Computed values

wurtzite ZnO with 4.17% Na and 4.17% Al on the cation sublattice (fully relaxed Zn44Na2Al2O48 supercell, one special quasi-random structure) was studied in LDA (remark: not checked against measurements), where its thickness coupling coefficient kt² equals 7.8 %.
Within ωB97M-V//ωB97X-D3(BJ), gaseous ZrClI⁻ (anion of: chloroiodozirconium) (remark: a ground state's spin is unsure) is found to have a spin multiplicity of the ground state of 2.
Within vdW-DF2, MoCl5 on clean β-Mo2N(001) (adsorbed without dissociation, 0.69/nm²) (remark: the surface is metastable, as it has a lower form) is found to have a shortest Cl_ads–Mo_surf bond distance of 2.49 Å.
the reaction Rh(C2H4)(Cp)* → Rh(Cp)* + C2H4* on Rh(211) was studied in optB88-vdW//rev-vdW-DF2 (remark: the same calculation in rev-vdW-DF2 missed its lab check), where its activation energy from the adsorbed reactant equals 0.32 eV.
Within r²SCAN+rVV10, a gain peak (mostly the symmetric N-H stretch of weakly hydrogen-bonded NH2 bonded to Si; the higher in wavenumber of 2 such) in the infrared difference spectrum (after less before, reacting groups only, field normal to the surface, 20 cm-1 line width) of the step N-H* + Hf(MeCp)2Me(OMe) → N-Hf(MeCp)2(OMe)* + CH4 on β-Si3N4(0001) with surface densities of 6.0 nm⁻² for NH2 and 6.0 nm⁻² for NH (in-plane cell area of 1.5 nm²) (remark: not checked against measurements; the product may have lower forms) is found to have an IR intensity gained per cell (single-line equivalent at equal height) of 7.2 km/mol.
H2PO4⁻-mediated Si–O bond scission in the SiO2 model cluster Si(OSiH3)F2-OSiH3 in water (extra explicit waters: 3, etchant: 1 M, mechanism: associative) was studied in LC-ωPBE-D3(BJ)/SMD//B3LYP-D4 (remark: this method missed its lab check), where its ΔG(TS5, Si-O breaking) at 25 °C relative to separated reactants equals 39.0 kJ/mol and its relative Gibbs energy of the post-reaction complex (25 °C, separated reactants as zero) equals 14.6 kJ/mol.
Within PBEsol on r²SCAN+rVV10 geometries, a substrate-free Hf0.5Zr0.5O2 film 6 cation layers thick, cut parallel to the (100) plane of the tetragonal P42/nmc crystal (bare slab with cations ordered in alternating Hf and Zr planes, Miller indices for a 3.6 × 3.6 × 5.2 Å cell) (remark: not checked against measurements; the film left that phase as it relaxed, and what it became depends on the search) is found to have a surface excess energy per unit area relative to the parent crystal, averaged over both sides of 1.176 J/m^2, a ΔE vs. bulk monoclinic (P21/c) of 560.4 meV per cation and an absolute difference in E_vac between the top and bottom surfaces of 0.00 eV.
Within PBEsol ΔSCF on r²SCAN+rVV10 geometries, a surface Mo atom (bonded to 10 Mo, and to C and Al of the adsorbate; 0.1 Å above the adsorbate-free surface's top heavy atom) beside the adsorbed product of the step AlMe2* → AlMe* + Me* (earlier: AlMe3 monomer dissociates at its bond to Me) on bare (110)-oriented molybdenum surface (θ = 0.89 nm⁻²) (remark: its lab check passed, but had no case like this; the product may have lower forms) is found to have a Mo 3d5/2 binding energy (referenced to the Fermi level, calibrated to one measured line) of 227.81 eV and a ΔBE(Mo 3d5/2) vs. the substrate peak of -0.09 eV.
the gas-phase dissociative electron attachment e⁻ + ZnCl2(OMe2) → ZnCl(OMe2) + Cl⁻ was studied in PBE0-D3(BJ)//ωB97X-D3(BJ) (remark: not checked against measurements), where its minimum energy thermochemically required for the reaction at 0 K equals 1.05 eV.
the reaction CH3CH(CH3)CH3* → CH3CH(CH2)CH3* + H* on Al-terminated Al3Ta(110) was studied in rev-vdW-DF2 (remark: this method missed its lab check), where its activation energy from the adsorbed reactant equals 1.66 eV and its transition-state energy referenced to the vapour-phase reactant equals 1.31 eV.
Within r²SCAN, Sc on In's site in bixbyite In2O3 (Ia-3) (charge 0, on the In site with 6 O at 2.13 to 2.23 Å, atom: O with 3 In at 2.13 to 2.20 Å and 1 Sc at 2.20 Å, 2.2 Å from the defect) is found to have a ground-state Bader charge of O of -1.31 e and a defect-induced change in the Bader charge on oxygen of -0.02 e.
the reactant-side complex (MoOCl4 + HOSiH2OSiH2OH → MoO(OSiH2OSiH2OH)Cl3 + HCl, gas phase) (singlet; path: proton relay through the neighboring OH; second reactant: a molecular model of a pair of neighbouring silanols; surface modeled: silica) was studied in ωB97X-D3(BJ), where its hydrogen–chlorine distance for the bond that the reaction forms equals 2.36 Å, its Mayer bond order of the H–Cl bond formed in the reaction equals 0.07, its hydrogen–oxygen distance for the bond that the reaction forms equals 2.64 Å and its Mayer bond order of the H–O bond formed in the reaction equals 0.00.
Within r²SCAN+rVV10, an isolated slab with 2 metal-atom layers built from bulk Fm-3m ZrO2 in the (100) orientation (uncovered surfaces, symmetry kept fixed) (remark: the same calculation in HSE06 missed its lab check; keeps its phase only while its symmetry is held; the k-mesh can miss a band edge) is found to have an ionization energy (IE) from the bulk VBM to the mean vacuum level of the two faces of 8.44 eV.
Within r²SCAN+rVV10, SiF4 on dried a-SiO2, free OH density 1.4 × 10¹⁴ cm⁻², with strained, exposed Si (adsorbed without dissociation, 0.69/nm²) (remark: this method missed its lab check; one small patch, and a learned potential made the glass; the surface is metastable, as it has a lower form; at best metastable, as a reacted form is lower in r2SCAN+rVV10) is found to have an adsorption energy (negative if bound) of -0.55 eV.
Within RPBE//r²SCAN+rVV10, the reaction H2(g) + Cl* → H* + HCl(g) (exchange with a surface group; the two bonds swap partners) at a surface C atom at a step's edge on otherwise H-covered 4H-SiC(0001) with bilayer steps (a neighbouring C bears H, 2.62 nm² cell) (remark: not checked against measurements) is found to have an adsorption energy prior to reaction, negative for binding of 0.01 eV.
A Zn atom (neighbours O at 1.86, 1.91, 2.02 and 2.24 Å; nearest metal Zn at 2.73 Å; 2.26 Å from the defect) at an O vacancy (charge +1; the missing O was bonded to 2 In and 2 Zn; nearest metals In at 1.8 Å, In at 2.1 Å, Zn at 2.2 Å, Zn at 2.3 Å and Ga at 3.4 Å) in InGaZnO4 (amorphous, low density, 5.24 g/cm³) was studied in LAK on r²SCAN geometries (remark: a learned potential made the glass; this form is never the stable one in HSE06), where its s-projected atomic spin population (PAW sphere) equals -0.003 electrons, its atomic p spin population (PAW sphere) equals 0.000 electrons and its d-orbital spin population in the atom's PAW sphere equals 0.011 electrons.
Na+Al co-substituted rocksalt ZnO (cation-site fractions: 16.7% Na, 16.7% Al) (fully relaxed Zn32Na8Al8O48 supercell, one special quasi-random structure) was studied in LDA (remark: not checked against measurements), where its a-axis length equals 4.205 Å.
Within rev-vdW-DF2 on r²SCAN+rVV10 geometries, the reaction Si-O + H2O → Si-OH + H-O of one molecule with one Si-O bond in amorphous MgSiO3 (at one 1.71 Å bond picked for a low product, with the attacked Si bonded to 4 O, and the leaving O to 2 Si and 1 Mg at angles of 112° and 112° to the bond) (remark: barely checked against measurements; a learned potential made the glass; other bonds change too; probably about 0.2 eV too low, to judge by coupled cluster on molecules; the search is unsure in glasses with a metal; includes the molecule's move from another atom, where it may react more easily) is found to have a transition-state energy above the molecule's lowest state beside the bond of 2.19 eV.
antipolar orthorhombic (Pbca) HfO2 co-doped with 6.25 cat.% Gd and 6.25 cat.% Nb (fully relaxed Hf28Gd2Nb2O64 supercell, one special quasi-random structure) was studied in r²SCAN+rVV10 (remark: not checked against measurements), where its energy difference from the polar Pca2_1 phase, E − E(Pca2_1) equals -18.1 meV per formula unit.
A Ga atom (neighbours O at 1.80, 1.83 and 1.90 Å; H at 1.68 Å; nearest metal Zn at 3.16 Å; 1.68 Å from the defect) at an O vacancy holding one H (charge 0; as H on metal; the missing O was bonded to 2 In, 1 Ga and 1 Zn; nearest metals Ga at 2.0 Å, In at 2.1 Å, In at 2.2 Å, Zn at 2.4 Å and In at 3.4 Å) in amorphous oxide with a metal composition of In:Ga:Zn = 5:1:3 was studied in LAK on r²SCAN geometries (remark: a learned potential made the glass; this form is never the stable one in HSE06), where its s-projected atomic spin population (PAW sphere) equals 0.006 electrons, its atomic p spin population (PAW sphere) equals 0.013 electrons and its d-orbital spin population in the atom's PAW sphere equals 0.004 electrons.
Within r²SCAN+rVV10, the reaction Zr-O + H2O → Zr-OH + H-O of one molecule with one Zr-O bond in amorphous phase of ZrSiO4 (at one 1.99 Å bond picked as typical, with the attacked Zr bonded to 8 O, and the leaving O to 1 Si and 1 Zr at an angle of 160° to the bond, in the product) (remark: a learned potential made the glass; other bonds change too; the attacked bond doesn't fully break) is found to have a net Bader charge of the zirconium atom under attack of 2.70 e, a partial charge (Bader) on the leaving O of -1.50 e, a q_Bader(O of the molecule) of -1.33 e and an AIM charge on the hydrogen atom being transferred of 0.68 e.
MoO2Cl2 adsorbed on a full inhibitor layer of methanethiol (bound by MeSH + OH* → CH3S* + H2O; 4.5 per nm²) on amorphous Al2O3 with 7.2×10¹⁴ OH/cm² (A = 1.11 nm² per cell) was studied in rev-vdW-DF2//r²SCAN+rVV10 (remark: not checked against measurements; includes a rearrangement of the surface; one patch of a glass that a learned potential made; the slab has a lower form), where its E_ads of the molecule (negative = bound) equals -0.98 eV.
Ca+Ti co-substituted rocksalt GaN (cation-site fractions: 4.17% Ca, 4.17% Ti) (fully relaxed Ga44Ca2Ti2N48 supercell, one special quasi-random structure) was studied in r²SCAN+rVV10, where its ECN of Ga equals 5.9, its mean bond distance of Ga to its bonded neighbours equals 2.109 Å, its ECN of Ti equals 5.9, its mean bond distance of Ti to its bonded neighbours equals 2.095 Å, its ECN of Ca equals 6.0 and its mean bond distance of Ca to its bonded neighbours equals 2.291 Å.
Within r²SCAN+rVV10, the reaction Hf(NEtMe)4 → Hf(NEtMe)3* + NEtMe* (dissociative adsorption) on bare Si(100), with buckled dimers (p(2×2)) (1.18 nm² cell) (remark: this method missed its lab check on barriers; a higher saddle may lie on the way; a lower path may exist; crowded by its periodic images; the saddle may be that of another motion) is found to have an activation barrier relative to the adsorbed state of 1.85 eV and a transition-state energy relative to the separated reactants of -2.34 eV.
an isolated pair of neutral Ti and Ta atoms (lowest electronic state found, head-on collision, by centre-of-mass energy) was studied in scalar-relativistic r²SCAN (remark: not checked against measurements), where its minimum internuclear distance at a collision energy of 300 eV equals 0.835 Å, its minimum internuclear distance at a collision energy of 1000 eV equals 0.618 Å and its minimum internuclear distance at a collision energy of 3000 eV equals 0.4427 Å.
Within r²SCAN+rVV10, Zn-doped tetragonal (P42/nmc) Hf0.5Zr0.5O2 with Zn on 3.12% of cation sites and compensating vacancies on 1.56% of O sites (Zr16Hf15ZnO63 SQS supercell, one configuration, matched to the polar phase's (001) plane at +2% biaxial strain, own lowest-energy orientation) (remark: the tetragonal cell is distorted, and is tetragonal only on average) is found to have a mass density of 7.827 g cm⁻³ and an ω_eff of the polar phonons of 146 cm-1.
Within binary-encounter-Bethe (BEB) theory on Hartree-Fock orbitals with an ωB97M-V threshold, gaseous InMe(OMe) (name: methoxo(methyl)indium) (remark: not checked against measurements) is found to have a peak value of the total electron ionisation cross-section Q_ion of 11.6 Å² and an incident electron energy at maximum ionization cross section of 79 eV.
the gas-phase DEA reaction e⁻ + GaCl → Ga⁻ + Cl was studied in ωB97M-V//ωB97X-D3(BJ) (remark: not checked against measurements; an atom's spin-orbit lowering may be too small), where its minimum energy thermochemically required for the reaction at 0 K equals 4.58 eV.
The etch step HF(g) → F (on 1 Si) + H (on 1 Co and 1 Si) (HF breaking its H-F bond) on clean CoSi2(111) surface terminated by a Si-Co-Si trilayer (surface area of 1.10 nm² per cell) was studied in r²SCAN+rVV10, where its interatomic F-H distance in the activated complex (bond cleaved by the reaction) equals 1.09 Å and its lower bound on the imaginary-mode wavenumber of the transition state equals 594 cm-1.
the gas-phase reaction RuO4 + HOSiH2OSiH2OH → RuO3(OSiH2OSiH2OH)(OH) (second reactant: a molecular model of a pair of neighbouring silanols; surface modeled: silica) was studied in transition-state theory with Eckart tunneling on PBE0-D3(BJ)//ωB97X-D3(BJ) (remark: not checked against measurements; a proton relay through the neighboring OH wasn't searched, and can be far lower), where its log₁₀[k∞(100 °C)/(cm³ molec⁻¹ s⁻¹)] equals -30.1, its log₁₀[k∞(200 °C)/(cm³ molec⁻¹ s⁻¹)] equals -27.0, its log₁₀[k∞(300 °C)/(cm³ molec⁻¹ s⁻¹)] equals -25.0 and its log₁₀[k∞(400 °C)/(cm³ molec⁻¹ s⁻¹)] equals -23.5.
gaseous MoMeCl3⁻ (quartet, anion of: trichloro(methyl)molybdenum) was studied in ωB97X-D3(BJ), where its zero-point energy equals 1.037 eV, its minimum harmonic frequency ω_min equals 56 cm-1 and its highest normal-mode frequency (harmonic) equals 3131 cm-1.
the reaction chain-C6* → CCCC* + C2* on Si-terminated tetragonal WSi2(112) (chain-C6: a chain of bare carbon atoms) was studied in r²SCAN+rVV10//rev-vdW-DF2 (remark: the same calculation in rev-vdW-DF2 missed its lab check), where its activation energy from the adsorbed reactant equals 2.48 eV.